Task: estimate the r2SCAN meta-GGA result for AlBN2 [P-4m2] (at 10 gigapascals).
Answer: a-axis length 2.767 Å, unit-cell edge length c 4.073 Å, density 3.504 g/cm3, mean nearest-neighbor separation 1.676 Å, smallest first-neighbour distance of boron 1.629 Å and longest B–neighbour distance in the first coordination sphere 1.629 Å

Task: estimate the GGA-PBEsol result for TeO2 [Fdd2] (remark: doubtful).
Answer: a-axis length 7.734 Å

Q: What does r2SCAN meta-GGA give for ordered Sn0.25Si0.75 [Pmma] (-2% [001] uniaxial strain)?
A: The a-axis length is 4.015 Å, the lattice constant b is 4.073 Å, the unit-cell edge length c is 11.30 Å, the density is 3.648 g/cm3, the mean nearest-neighbor separation is 2.424 Å and the smallest first-neighbour distance of silicon is 2.382 Å.

Task: estimate the HSE06 hybrid DFT result for SrAl2O4 [Pnma].
Answer: a-axis length 9.209 Å, lattice constant b 2.902 Å, unit-cell edge length c 10.58 Å, density 4.828 g/cm3 and mean nearest-neighbor separation 1.995 Å